Simulation summary

hexagonal Ti₄C₃As (P6₃/mmc, No. 194) / DFT (r2SCAN) / unscreened Drude ħω_p 3.49 eV / smallest eigenvalue of the unscreened plasma frequency tensor 3.38 eV / lowest-energy plasmon 12.27 eV / absorptance averaged over the solar spectrum in the opaque limit 45 % / luminous transmittance T_lum for a 10 nm thin film 26 % / width of the hyperbolic frequency range 0.00 eV
Zr2Co2Au (P4/mbm) / DFT (r2SCAN) / Co quadrupolar coupling constant CQ (absolute value) 38.9 MHz / highest Co NQR frequency 7.74 MHz
monoclinic Cs₂Rb₃InBr₆ (C2/m, No. 12) / r2SCAN+rVV10 / In quadrupolar coupling constant CQ (absolute value) 12.9 MHz / highest In NQR frequency 2.01 MHz
monoclinic C₂H₆O₆Zn (P2₁/c, No. 14) / r2SCAN+rVV10 / elastic constant C11 55.1 GPa / elastic constant C12 23.8 GPa / elastic constant C13 28.0 GPa / elastic constant C22 38.0 GPa / elastic constant C23 24.8 GPa / elastic constant C33 46.0 GPa
ScAl2F9 (P-3m1) / DFT (r2SCAN) / effective mass of electrons in the (001) plane 20 m0
orthorhombic YPt₄ (Imma, No. 74) / DFT (r2SCAN) / shear modulus G 53.4 GPa / Young's modulus of elasticity 147 GPa / Poisson ratio 0.37 / D_calc 16.8 g/cc / bulk modulus under hydrostatic loading 188 GPa / universal anisotropy 0.87
Y2Mn5Co12 (R-3m) / DFT (r2SCAN) / shortest Co–Co distance 2.40 angstrom / shortest Mn–Co bond length 2.42 angstrom / shortest Mn–Mn distance 2.48 angstrom / shortest Y–Mn bond length 3.00 angstrom
orthorhombic Sr₃Ag₂In₃ (Cmcm, No. 63) / DFT (r2SCAN) / per-atom electron population of the occupied Ag(4d) states 9.8 / occupied Ag 4d band centre relative to EF -4.94 eV / per-atom electron population of the occupied In(5s) states 1.5 / occupied In 5s band centre relative to EF -5.39 eV / per-atom electron population of the occupied In(5p) states 2.8 / occupied In 5p band centre relative to EF -1.57 eV
monoclinic LiCrGeS₃ (P2₁/m, No. 11) / r2SCAN+rVV10 / ΔHf -0.96 eV/atom
monoclinic Tl₂UPuSe₄ (P2/m, No. 10) / r2SCAN+rVV10 / atomic volume 30.0 Å³/atom
monoclinic Rh₃IrPt₄ (C2/m, No. 12) / DFT (r2SCAN) / average partial charge on rhodium by Bader partitioning 0.15 e / average partial charge on iridium by Bader partitioning 0.02 e / average partial charge on platinum by Bader partitioning -0.12 e
Sr2MgIr3Sn4 (P-4m2) / DFT (r2SCAN) / theoretical fundamental gap including spin–orbit effects 0.00 eV